| crystal | symmetry | case | method | result |
|---|---|---|---|---|
| L21 CuRh<sub>2</sub>Sn | - | Pt<sub>Rh</sub> center, 1 in 16 | DFT (r2SCAN) | mean density of states in a window of roughly ±0.4 eV centred on E<sub>F</sub> 0.375 states/eV per atom |
| RuV<sub>15</sub> | Pm-3m | v<sub>V</sub><sup>×</sup> center (site 4 of 4), 32-atom cell | DFT (r2SCAN) | mean density of states in a window of roughly ±0.4 eV centred on E<sub>F</sub> 1.331 states/eV per atom |
| Si3C | P-6m2 | O substituting for C, 1 in 8 | GFN1-xTB (tight binding) | mean density of states in a window of roughly ±0.4 eV centred on E<sub>F</sub> 0.303 states/eV per atom |
| GaGe2Sb | I-42d | neutral Ga-on-Ge antisite, 32-atom cell | DFT (r2SCAN) | mean density of states in a window of roughly ±0.4 eV centred on E<sub>F</sub> 0.126 states/eV per atom |
| FePd<sub>5</sub>Sb | P4/mmm | Fe<sub>Pd</sub><sup>×</sup> center (10-fold site), 28-atom cell | DFT (r2SCAN) | mean density of states in a window of roughly ±0.4 eV centred on E<sub>F</sub> 0.429 states/eV per atom; spin polarization ratio near the Fermi energy 1.24 %; total magnetic moment per cell 2.062 Bohr magnetons; max. atomic spin moment m<sub>s</sub> 3.698 Bohr magnetons |
| GaMgPdRh | F-43m | - | optB88-vdW | mean density of states in a window of roughly ±0.4 eV centred on E<sub>F</sub> 0.384 states/eV per atom |
| Sc3Ge2 | R-3 | - | BEEF-vdW | mean density of states in a window of roughly ±0.4 eV centred on E<sub>F</sub> 0.762 states/eV per atom |
| IrNb<sub>3</sub> | Pm-3n | Cr<sub>Nb</sub> center, 1 in 24 | mBEEF | mean density of states in a window of roughly ±0.4 eV centred on E<sub>F</sub> 0.706 states/eV per atom; spin polarization ratio near the Fermi energy 2.11 %; max. atomic spin moment m<sub>s</sub> 2.163 Bohr magnetons |
| CoCuRu<sub>2</sub> | P-6m2 | Cu<sub>Co</sub><sup>×</sup> center, 36-atom cell | DFT-PBEsol | mean density of states in a window of roughly ±0.4 eV centred on E<sub>F</sub> 1.143 states/eV per atom; spin polarization ratio near the Fermi energy 8.15 %; max. atomic spin moment m<sub>s</sub> 0.874 Bohr magnetons |
| SrMg3Ag2 | P6/mmm | neutral H interstitial, 36-atom cell | hybrid DFT (HSE06) | mean density of states in a window of roughly ±0.4 eV centred on E<sub>F</sub> 0.417 states/eV per atom |
| AuCuSi<sub>2</sub>Y<sub>2</sub> | P-6m2 | Pt<sub>Cu</sub> center, 1 in 4 | DFT (LDA) | mean density of states in a window of roughly ±0.4 eV centred on E<sub>F</sub> 0.471 states/eV per atom |
| Sc4P3Te | P63/mmc | Ta substituting for Sc (3-fold site), 3.12% Ta | hybrid DFT (HSE06) | mean density of states in a window of roughly ±0.4 eV centred on E<sub>F</sub> 0.241 states/eV per atom |